{"formula": "ordered InSi₀.₅Ge₀.₅S₃", "sg": "Cm", "xc": "r2SCAN+D3(BJ)", "CBM effective mass [m0]": 0.40}
{"formula": "Lu2S2BrI", "sg": "Pmm2", "xc": "LDA", "CBM effective mass [m0]": 0.57}
{"formula": "K₂NaNbSe₄", "sg": "I-42m", "xc": "GGA-PBEsol", "CBM effective mass [m0]": 0.80}
{"formula": "Cl₅Cs₂ITe", "sg": "I4mm", "xc": "GGA-PBEsol", "CBM effective mass [m0]": 0.54}
{"formula": "AgInO₈Te₂", "sg": "C2/m", "xc": "GGA-PBEsol", "CBM effective mass [m0]": 0.42}
{"formula": "SrAg2Te2", "sg": "P-3m1", "xc": "GGA-PBEsol", "CBM effective mass [m0]": 0.09}
{"formula": "NaBeSb", "sg": "P4/nmm", "xc": "GGA-PBEsol", "CBM effective mass [m0]": 0.35}
{"formula": "ClOP", "sg": "P4/nmm", "xc": "r2SCAN+D3(BJ)", "CBM effective mass [m0]": 0.29}
{"formula": "aluminum niobate", "sg": "F-43m", "xc": "GGA-PBEsol", "CBM effective mass [m0]": 2.28}
{"formula": "LiInO2", "sg": "I41/amd", "xc": "GGA-PBEsol", "CBM effective mass [m0]": 0.29}
{"formula": "InS₃Y", "sg": "Cmc2₁", "xc": "r2SCAN+D3(BJ)", "CBM effective mass [m0]": 0.44}
{"formula": "AlAs₄BGa₂", "sg": "P-42m", "xc": "TASK", "CBM effective mass [m0]": 0.22}
{"formula": "InAlBAs3", "sg": "Pmn21", "xc": "GGA-PBEsol", "remark": "doubtful: the gap is so narrow that the bands may be inverted", "CBM effective mass [m0]": 0.36}
{"formula": "strontium plumbate", "sg": "R-3", "xc": "LDA", "CBM effective mass [m0]": 0.34}
{"formula": "N₂ScY", "sg": "P4mm", "xc": "SCAN", "remark": "doubtful", "CBM effective mass [m0]": 0.23}
{"formula": "ordered InSe₀.₅S₀.₅", "sg": "P2/m", "xc": "MS-B86bl", "CBM effective mass [m0]": 0.14}
{"formula": "ordered Mg₀.₅Hg₀.₅Te₀.₇₅Se₀.₂₅", "sg": "Fmm2", "xc": "MS0", "CBM effective mass [m0]": 0.09}
{"formula": "MgO₈S₂Sr", "sg": "R-3", "xc": "GGA-PBEsol", "CBM effective mass [m0]": 0.48}
{"formula": "MgCd4Te5", "sg": "R3m", "xc": "r²SCAN", "CBM effective mass [m0]": 0.11}
{"formula": "Cl₆Cs₂HgSr", "sg": "Fm-3m", "xc": "TASK", "CBM effective mass [m0]": 0.67}
{"formula": "BeO₂Rb₂", "sg": "I4/mmm", "xc": "SCAN+rVV10", "CBM effective mass [m0]": 0.44}
{"formula": "SnPtS2Se2", "sg": "C2/m", "xc": "HSE06+D3(BJ)", "CBM effective mass [m0]": 0.41}
{"formula": "MgZn2S2Se", "sg": "Imm2", "xc": "GGA-PBEsol", "CBM effective mass [m0]": 0.17}
{"formula": "Ba₃Lu₂Se₆", "sg": "I4/mmm", "xc": "r2SCAN+D3(BJ)-ATM", "CBM effective mass [m0]": 0.84}